[r2SCAN meta-GGA] Ti3InN2 (space group P63/mmc, #194): shear modulus = 119 GPa, Young's modulus = 293 GPa
[GGA-PBEsol] PtVB3 (space group Cmcm, #63): shear modulus = 118 GPa, Young's modulus = 314 GPa